Calculated properties

## ZrPdAg (I4mm)
DFT-PBEsol results
C13: 106.7 GPa
C33: 253.0 GPa
C44: 63.00 GPa
νH: 0.350

## Mn4Fe2PtNi3 (P4mm)
DFT (r2SCAN) results
remark: doubtful: it relaxed to a cell whose proportions differ from the given one's by over 8%
C13: 133.7 GPa
C33: 160.2 GPa
C44: 134.7 GPa
max. atomic spin moment ms: 3.726 μ_B
νH: 0.288